Formula; Symmetry; Case; Theory; Result
trigonal PS2; P-3m1, #164; on the lattice of AsS2; rev-vdW-DF2; computed bandgap 0.00 eV
PdCo3GeSi3; R3; at 5 GPa; rSCAN; DOS near E_F (about ±0.2 eV) 0.415 states/eV per atom
beta-lead(II) oxide; -; +1.6% uniaxial strain along [001], other dimensions held; HSE06+D3; "avg. NN distance r_NN 2.215 Å; minimum distance from Pb to its nearest neighbors 2.215 Å; maximum distance from Pb to its first-shell neighbors 2.492 Å"
MnPdN2; I-42d; -; PET-OMat-S (machine-learned potential); heat of formation 0.04 eV/atom